Crystal, Symmetry, Case, Theory, Remark, Zr-91 spin-dipolar hyperfine constant A_dip (A∥ = A_iso + 2A_dip) [MHz]
monoclinic zirconia, No. 14, "silicon substituting for zirconium next to carbon substituting for oxygen, charge +1, spin 1/2, on the O site with 4 Zr at a mean 2.21 Å, about C1 symmetry, nucleus: Zr with 7 O at 2.02 to 2.31 Å, 3.21 Å from the atom with the most spin", DD-PBE0 on HSE06 geometries, this charge is never the stable one; the isotropic part lacks core polarization, -1.34